Computed values

Formula & Symmetry & System & Theory & Frequency of the lowest Γ-point optical mode (negative values denote imaginary frequencies) [cm-1] \\
\hline
Pb2ZrTiO6 & Pmm2 & started as Pmm2 & SevenNet-l3i5+D3(BJ) (machine-learned potential) & -48.27 \\